Computed values

- TiF3* on Si-terminated C54-TiSi2(111): optB88-vdW//rev-vdW-DF2 (remark: the same calculation in rev-vdW-DF2 missed its lab check on binding energies) adsorption Gibbs free energy ΔG_ads(T, p) at T = 200 °C and p = 10 Pa, harmonic approximation -0.53 eV, adsorption Gibbs free energy ΔG_ads(T, p) at T = 300 °C and p = 10 Pa, harmonic approximation -0.28 eV, adsorption Gibbs free energy ΔG_ads(T, p) at T = 400 °C and p = 10 Pa, harmonic approximation -0.04 eV
- ZnF2/Ru(0001) adsorption system: rev-vdW-DF2 (remark: this method missed its lab check on binding energies) adsorption Gibbs free energy ΔG_ads(T, p) at T = 200 °C and p = 10 Pa, harmonic approximation -0.68 eV, adsorption Gibbs free energy ΔG_ads(T, p) at T = 300 °C and p = 10 Pa, harmonic approximation -0.45 eV, adsorption Gibbs free energy ΔG_ads(T, p) at T = 400 °C and p = 10 Pa, harmonic approximation -0.22 eV
- CH3CHCHCCH/Mo(321) adsorption system: r2SCAN+rVV10//rev-vdW-DF2 (remark: the same calculation in rev-vdW-DF2 missed its lab check on binding energies) adsorption Gibbs free energy ΔG_ads(T, p) at T = 200 °C and p = 10 Pa, harmonic approximation -3.61 eV, adsorption Gibbs free energy ΔG_ads(T, p) at T = 300 °C and p = 10 Pa, harmonic approximation -3.29 eV, adsorption Gibbs free energy ΔG_ads(T, p) at T = 400 °C and p = 10 Pa, harmonic approximation -2.98 eV
- AlH(CH3)F adsorbed on Al-terminated γ-TiAl(110): rev-vdW-DF2 (remark: this method missed its lab check on binding energies) adsorption Gibbs free energy ΔG_ads(T, p) at T = 200 °C and p = 10 Pa, harmonic approximation -0.54 eV, adsorption Gibbs free energy ΔG_ads(T, p) at T = 300 °C and p = 10 Pa, harmonic approximation -0.28 eV, adsorption Gibbs free energy ΔG_ads(T, p) at T = 400 °C and p = 10 Pa, harmonic approximation -0.01 eV
- SiCl2I2 bound to the Si-terminated (210) face of TiSi (unit cell with b < c < a): RPBE//rev-vdW-DF2 (remark: the same calculation in rev-vdW-DF2 missed its lab check on binding energies; an adsorbate has partly split; some starts fell apart, so it may be short-lived) adsorption Gibbs free energy ΔG_ads(T, p) at T = 200 °C and p = 10 Pa, harmonic approximation 0.82 eV, adsorption Gibbs free energy ΔG_ads(T, p) at T = 300 °C and p = 10 Pa, harmonic approximation 1.08 eV, adsorption Gibbs free energy ΔG_ads(T, p) at T = 400 °C and p = 10 Pa, harmonic approximation 1.34 eV
- Zn(C2H5)F adsorbed on Rh(111): rev-vdW-DF2 (remark: this method missed its lab check on binding energies; some starts fell apart, so it may be short-lived) adsorption Gibbs free energy ΔG_ads(T, p) at T = 200 °C and p = 10 Pa, harmonic approximation -0.11 eV, adsorption Gibbs free energy ΔG_ads(T, p) at T = 300 °C and p = 10 Pa, harmonic approximation 0.13 eV, adsorption Gibbs free energy ΔG_ads(T, p) at T = 400 °C and p = 10 Pa, harmonic approximation 0.37 eV
- Si2H6 adsorbed on Ni/Si-terminated NiSi(010) (axes b < a < c): rev-vdW-DF2 (remark: this method missed its lab check on binding energies) adsorption Gibbs free energy ΔG_ads(T, p) at T = 200 °C and p = 10 Pa, harmonic approximation 0.24 eV, adsorption Gibbs free energy ΔG_ads(T, p) at T = 300 °C and p = 10 Pa, harmonic approximation 0.48 eV, adsorption Gibbs free energy ΔG_ads(T, p) at T = 400 °C and p = 10 Pa, harmonic approximation 0.73 eV
- CH3F surface species on tetragonal MoSi2(110) with Mo and Si in the outermost layer: r2SCAN+rVV10//rev-vdW-DF2 (remark: the same calculation in rev-vdW-DF2 missed its lab check on binding energies) adsorption Gibbs free energy ΔG_ads(T, p) at T = 200 °C and p = 10 Pa, harmonic approximation 0.56 eV, adsorption Gibbs free energy ΔG_ads(T, p) at T = 300 °C and p = 10 Pa, harmonic approximation 0.76 eV, adsorption Gibbs free energy ΔG_ads(T, p) at T = 400 °C and p = 10 Pa, harmonic approximation 0.97 eV